compound & case & functional & remark & log10 of the complex formation constant at 25 °C \\
\hline
aqueous complexation reaction [Co(H2O)6]3+ + C2H3N3 = [Co(C2H3N3)(H2O)5]3+ + H2O & ligand, in any protonation state: 1,2,4-triazole & ωB97M-V/SMD//B3LYP-D4 with 12 explicit outer waters plus a DLPNO-CCSD(T) correction found without them & the same calculation in ωB97M-V/SMD missed its lab check; the method's mean absolute error on like measurements is 2.3 log units & 7.3 \\